Na2AgCl3 (Immm) was studied in HISS+SOC, where its calculated direct band gap equals 5.308 eV.
Hf2SnSb3 (P-4m2, #115) was studied in mBEEF, where its volume per atom equals 23 A^3/atom.
Within PBEsol, NaSr2Nb3O10 (P4/mmm, #123) is found to have a min. optical phonon freq. at Γ (imag. as negative) of -114.0 cm⁻¹, a relative permittivity εr (electronic contribution, averaged over directions) of 4.512, a zero-frequency electronic refractive index (directional average) of 2.124 and an extraordinary minus ordinary refractive index of -0.229.
Within SevenNet-l3i5 (machine-learned potential), Lu2TeS (R-3m) is found to have a formation energy per atom of -1.5 eV atom⁻¹.
CaVNiSb2 (F222, #22) was studied in r²SCAN, where its volume per atom equals 22 A^3/atom.
Within r²SCAN+rVV10, Ge2SSe2Te (P3m1) is found to have a min. optical phonon freq. at Γ (imag. as negative) of 23.72 cm⁻¹.
Within mTASK, NaHgBiS4 (I-4, #82) is found to have a me* of 1.24 m0.
ZrNi5 (Cmmm, #65) (+1.6% uniaxial strain along [010]) was studied in PBEsol, where its min. optical phonon freq. at Γ (imag. as negative) equals 139.2 cm⁻¹.
Rb2CuAgZn2Se4 (C2/m, #12) was studied in HSE06, where its calculated direct band gap equals 2.758 eV.
ordered AlP0.5Sb0.5 (Pmc2_1, #26) was studied in r²SCAN, where its calculated direct band gap equals 1.167 eV.
ordered ZrS0.25Te1.75 (P3m1, #156) was studied in HSE06, where its calculated bandgap equals 0.0 eV.
Cd4SnS5 (I4/mmm) was studied in PET-OMAD-S (machine-learned potential) (remark: without LO-TO splitting), where its maximum zone-center phonon frequency (no LO-TO splitting) equals 262 cm⁻¹.
Pt5Au (P4/mmm, #123) (+2.4% biaxial strain in the (001) plane) was studied in HSE12, where its DOS within ~0.2 eV of EF equals 0.680 states/eV per atom and its mean in-plane stress σ∥ (positive = tensile) equals -2.309 GPa.
Ge3Si5 (P-4m2) (+1.2% biaxial strain in the (110) plane) was studied in PET-OMat-S (machine-learned potential), where its strain-induced change in total energy equals 2.614 meV atom⁻¹ and its mean in-plane stress σ∥ (positive = tensile) equals 1.633 GPa.
Within evGW0@r²SCAN, BaHN (Pnma) is found to have a calculated direct band gap of 2.749 eV.
Nb7Ir (I4/mmm, #139) was studied in PET-OMat-S (machine-learned potential), where its volume per atom equals 18 A^3/atom.
Within HSE06, AuGeAs2 (C2/m) (+1% biaxial strain in the (100) plane) is found to have a DOS within ~0.2 eV of EF of 0.250 states/eV per atom, an average Fermi velocity of 10.28 10⁵ m/s, a strain-induced change in total energy of 1.841 meV atom⁻¹ and a mean in-plane stress σ∥ (positive = tensile) of 1.500 GPa.
Within evGW0@r²SCAN, Ga2AlP3 (I-4m2, #119) is found to have a calculated bandgap of 2.4 eV.
MgHgZn2Se4 (R3m) was studied in r²SCAN0+SOC, where its calculated bandgap equals 2.1 eV.
Within optB88-vdW, RbAlSi (P-6m2, #187) is found to have a me* of 0.28 m0.
TiCu4Al (F-43m, #216) was studied in LDA, where its volume per atom equals 12 A^3/atom.
TiMnGa (I4mm, #107) was studied in PBEsol (remark: without LO-TO splitting), where its maximum zone-center phonon frequency (no LO-TO splitting) equals 327 cm⁻¹.
Within PET-OMat-S (machine-learned potential), HfNb3C4 (Pm-3m, #221) (remark: without LO-TO splitting) is found to have a maximum zone-center phonon frequency (no LO-TO splitting) of 591 cm⁻¹.
LaCo2Sb2 (Fmmm, #69) was studied in r²SCAN+rVV10, where its DOS within ~0.4 eV of EF equals 0.458 states/eV per atom, its electron spin polarization in an energy window around EF equals -17.26 % and its largest single-site spin moment (m_max) equals 1.079 Bohr magnetons.
Within LDA, Al7As2Sb5 (R3m, #160) is found to have a me* of 0.10 m0.
Within vdW-DF-cx, CaMgSeS (Amm2, #38) is found to have a calculated bandgap of 2.6 eV.
Within SCAN+rVV10, RbNa2TaSe4 (I-42m) is found to have a volume per atom of 31 A^3/atom.
HfNbRuZn (I4/mmm, #139) was studied in r²SCAN, where its crystal density equals 10.94 g cm⁻³, its ⟨dNN⟩ equals 2.767 angstrom, its unit-cell parameter a equals 4.445 angstrom, its lattice parameter c equals 13.45 angstrom, its mean nearest-neighbour (NN) distance of hafnium for a coordination number of 8 equals 2.787 angstrom and its mean nearest-neighbour (NN) distance of niobium for a coordination number of 8 equals 2.787 angstrom.
BaMg2Sb2 (C2/c, #15) was studied in r²SCAN, where its total energy with respect to the I4/mmm structure equals 53.06 meV atom⁻¹.
Within HISS, LiLu2RuO6 (P2_1/c, #14) (-0.8% uniaxial strain along [010]) is found to have a largest single-site spin moment (m_max) of 1.926 Bohr magnetons, a strain-induced change in total energy of 0.391 meV atom⁻¹ and a uniaxial tensile stress (negative in compression) of -1.420 GPa.
MgCdZnMoO6 (R3) was studied in PBEsol (remark: doubtful), where its me* equals 1.38 m0.
Cd2Ge (Fm-3m) was studied in LDA, where its DOS within ~0.2 eV of EF equals 0.243 states/eV per atom, its average Fermi velocity equals 9.700 10⁵ m/s, its Voigt–Reuss–Hill shear modulus equals 10.55 GPa, its modulus of elasticity (Hill average) equals 30.00 GPa, its C11 equals 74.58 GPa and its C12 equals 57.79 GPa.